DFT results

At the PET-OMat-S (machine-learned potential) level, the (100) facet of ZrTiCoSi2 (space group No. 119) (film thickness 7.5 Å) shows a surface energy per unit area of 1.86 J/m².
According to RPBE, the (111) surface of Co (space group Fm-3m) (10.1 Å film) has a magnetization M of 1.71 μB/atom.
At the rev-vdW-DF2 level, a neutral Mo-on-Te antisite in WMoS3Te (space group P3m1) (24-atom cell) shows a net μ_spin per cell of 1.998 μB and a max. atomic spin moment m_s of 1.297 μB.
According to DFT-r2SCAN, Nb3CN2 (space group P-6m2) has a density of states N(E) averaged over approximately E_F ± 0.4 eV of 0.376 states/eV per atom.
At the DFT-PBE level, YCd4SbSO3 (space group P4mm) shows a cell volume per atom of 20.1 Å³ per atom.
According to DFT-PBE, ordered Ge0.25Si0.75 (space group No. 63) has a lattice parameter a of 7.829 Å, a unit-cell edge length b of 11.07 Å, a lattice constant c of 3.912 Å, a crystallographic density D_x of 3.074 g cm⁻³, a mean nearest-neighbour (NN) spacing of 2.387 Å and a mean bond length at the Ge site for 4-fold coordination of 2.423 Å.
In the lab, Ta2O5 (phase not stated) shows a band gap of 4.0 eV (n-type). At the DFT (LDA) level, the (001) facet of Ta2O5 (space group No. 12) (film thickness 6.9 Å) shows a calculated band gap of 2.54 eV.
According to DFT-PBEsol, the (100) surface of YAgTe2 (space group P-421m) (6.9 Å film) has an ionization potential (IP) of 5.38 eV.